Q: What does r2SCAN+rVV10//rev-vdW-DF2 give for solid Cu(C10H12NO)2 (C10H12NO has SMILES CC(C)N=c1cccccc1[O-]) (molecular crystal, P41212, Z = 4 (primitive cell)) (remark: the same calculation in rev-vdW-DF2 missed its lab check on differences between like compounds)?
A: The static sublimation energy (no vibrations) is 161.3 kJ/mol and the sublimation enthalpy at 298 K is 157.1 kJ/mol.